DFT results

| Compound | Symmetry | Case | Theory | Remark | Result |
|---|---|---|---|---|---|
| methylated a-SiO2 representing SiOCH, with surface densities of 2.8 nm⁻² for Si-CH3 and 1.4 nm⁻² for OH | - | (1-ethyl-1,4-cyclohexadiene)(ethylbenzene)ruthenium adsorbed on a full inhibitor layer of bis(dimethylamino)dimethylsilane (bound by SiMe2(NMe2)2 + H* → SiC4H12N* + C2H7N; 0.7 per nm²), in-plane cell area 1.45 nm² | transition-state theory on r2SCAN+rVV10 | not checked against measurements; one patch of a glass that a learned potential made; the slab may have a lower form; with estimated vibrations | log10 of the molecular desorption rate constant in s⁻¹ at 150 °C 11.9 |
| the gas-phase dissociation MoCl(NMe2) → MoCl + NMe2 | - | - | r2SCAN-D4//ωB97X-D3(BJ) | not checked against measurements | BDE(0 K) 2.90 eV |
| β-Si3N4(0001) surface with 6.0 NH2 and 6.0 NH groups per nm² | - | N atom (in C10H24N3W; bonded to C and W; one of 2 alike) of the adsorbed product of the step N-H* + W(NtBu)2(NMe2)2 → N-W(NtBu)2(NMe2)* + HNMe2, coverage = 0.67/nm2 | r2SCAN ΔSCF on r2SCAN+rVV10 geometries | not checked against measurements; the product may have lower forms | core-level N 1s binding-energy shift (relative to N bonded to C and W in gaseous W(NtBu)2(NMe2)2) -0.96 eV; initial-state part of the N 1s shift (relative to N bonded to C and W in gaseous W(NtBu)2(NMe2)2) -0.17 eV; final-state (screening) part of the N 1s shift (relative to N bonded to C and W in gaseous W(NtBu)2(NMe2)2) -0.79 eV |
| MoSi2 | I4/mmm | free-standing (110) slab, 1.13 nm thick,, d = 5 ML, current parallel to [1-10], T = 300 K | PBEsol + non-self-consistent spin-orbit coupling on rescaled r2SCAN geometries | not checked against measurements | ballistic conductance per unit width for a Fermi level shift of -0.2 eV 4.46 G₀/nm; ballistic conductance per unit width for a Fermi level shift of -0.1 eV 4.84 G₀/nm; ballistic conductance per unit width for a Fermi level shift of +0.1 eV 7.40 G₀/nm; ballistic conductance per unit width for a Fermi level shift of +0.2 eV 8.52 G₀/nm |
| an antiparallel bilayer of Bi2Se3 on InSe in AbbA BaCbA stacking | - | sites lettered from the bottom, anions in capitals, strained to a common lattice | rev-vdW-DF2 | not checked against measurements | electrostatic potential difference (vacuum above minus vacuum below) 19.3 mV; interlayer C-mode frequency (rigid-layer approximation) 10.1 cm^-1; interlayer breathing mode of rigid layers 22.0 cm^-1 |
| SiMe3(NEt2) adsorbed on hydroxylated α-Al2O3(0001), with 15.3 bridging OH per nm² | - | coverage 0.73 per nm², intact | ωB97M-V//r2SCAN+rVV10 | not checked against measurements | energy of adsorption, negative when adsorption is favorable -0.88 eV |
| 6L MoSe2 (AbA/BcB/CaC/AbA/BcB/CaC) | - | sites labeled bottom to top, uppercase for anions and lowercase for cations | r2SCAN+rVV10 | not checked against measurements | VBM weight on layer 6 from the bottom 17 %; CB edge position (0.56 of the way from the zone centre to K) vs. top vacuum level -4.299 eV; contribution of layer 1 from the bottom to the conduction band minimum 24 %; contribution of layer 2 from the bottom to the conduction band minimum 39 %; contribution of layer 3 from the bottom to the conduction band minimum 25 %; contribution of layer 4 from the bottom to the conduction band minimum 9 % |
| amorphous In-Ga oxide (In:Ga = 2:1) | - | In atom (with a share of the trapped electrons; neighbours O at 2.11, 2.17, 2.33, 2.37 and 2.44 Å; nearest metal Ga at 2.60 Å; 2.51 Å from the defect) at interstitial H (charge -1; as a hydroxyl; nearest metals In at 2.4 Å, In at 2.5 Å, In at 2.6 Å, Ga at 2.8 Å and In at 3.1 Å) | r2SCAN ΔSCF | not checked against measurements; a learned potential made the glass; the structure isn't a minimum in HSE06; it may ionize in a larger cell; metals trap two of the electrons, and in HSE06 such forms are almost never as stable as charge +1; without the cell's charged background, about 0.2 eV higher per unit of positive charge | ΔBE(In 3d) relative to the In mean in the defect-free film -0.74 eV |